Simulation summary

A C atom (bonded to 3 H and O) of intact adsorbed Hf(MeCp)2Me(OMe) on monoclinic ZrO2(-111) hydroxylated to 4.5 bridged OH groups/nm² (at a coverage of 0.75/nm²) was studied in r2SCAN ΔSCF on r2SCAN+rVV10 geometries (remark: its lab check passed, but had no case like this), where its binding energy E_b of the carbon 1s level with respect to the vacuum level of the surface without adsorbates (calibrated to one measured line) equals 290.73 eV.